Formula & Symmetry & Case & Method & Remark & Result \\
\hline
tetragonal Mg$_{3}$Ru & I4/mmm & neutral ruthenium monovacancy (VRu), Ru-rich limit, 32-atom supercell & HSE & doubtful: it includes the strain energy of another functional's geometry & formation enthalpy 0.40 eV \\
tetragonal Mn$_{2}$Fe$_{2}$PdNi$_{3}$ & P4/mmm & - & PET-OMat-S (machine-learned potential) & without LO-TO splitting & highest Γ-point phonon frequency 255 cm⁻¹ \\
monoclinic Au$_{4}$In$_{5}$Sn$_{3}$ & Cm & gallium at the indium position (GaIn) (site 3 of 5), 1-in-15 replacement & r²SCAN & - & substitutional energy 0.25 eV \\
monoclinic Fr$_{2}$Na$_{3}$Br$_{5}$ & C2/m & (010)-oriented surface, slab thickness = 9.3 Å & GGA-PBEsol & - & surface energy 0.21 J m-2 \\
trigonal ZrRhAs & P31m & neutral hydrogen at an interstitial site ($\mathrm{H_{i}}$), 27-site supercell, all Δμ = 0 relative to the elemental phases & SevenNet-l3i5 (machine-learned potential) & - & formation enthalpy 0.58 eV \\
Ge$_{2}$Te$_{3}$ & - & aluminum at the germanium position (AlGe) (4-fold site) in a sheet, x_Al = 25% & MS-PBEl & - & average DOS within approximately ±0.4 eV of the Fermi level 0.487 states/eV per atom \\
monoclinic Mg$_{2}$Zn$_{3}$CdSe$_{4}$Te$_{2}$ & Cm & - & GGA-PBEsol & - & average volume per atom 26.4 A^3/atom \\
YPd2Sn & Fm-3m & (110) surface, 9.5 Å film & r2SCAN+SOC & - & surface energy 1.05 J m-2 \\
CsVSSe2 & P-1 & (010) surface, 6.6 Å film & r2SCAN+rVV10 & doubtful: it includes the strain energy of another functional's geometry & surface energy 0.34 J m-2 \\
orthorhombic K$_{2}$CdO$_{2}$ & Pbcn & calcium at the potassium position (CaK), 1-in-16 replacement & r²SCAN & - & substitutional energy -1.44 eV \\
tetragonal Co$_{2}$Pt$_{2}$NiAl & P4mm & (110)-oriented surface, slab thickness = 3.8 Å & HSE03 & - & magnetic moment 0.92 μ_B/atom \\
Ra2TeF2 & I4/mmm & - & HSE & - & calculated lowest direct bandgap 3.307 eV \\
AlBrI2 & Cm & neutral Al vacancy, 36-atom cell, from the pure elements & PET-OMat-S+D3(BJ) (machine-learned potential) & - & formation enthalpy 3.59 eV \\
orthorhombic SrLaAuSTe$_{2}$ & Cmcm & sodium at the strontium position (NaSr), 1-in-6 replacement & HSE & doubtful: it includes the strain energy of another functional's geometry & substitutional energy 2.93 eV \\
rhombohedral Mg$_{5}$Y & R32 & neutral magnesium monovacancy (VMg) (next to 10 Mg and 2 Y), Mg-rich limit, 24-atom supercell & GGA-PBEsol & - & formation enthalpy 0.99 eV \\
layered LiRhO2 & R-3m & (11-20) surface, 9.1 Å film & rSCAN & - & ionisation energy 4.48 eV \\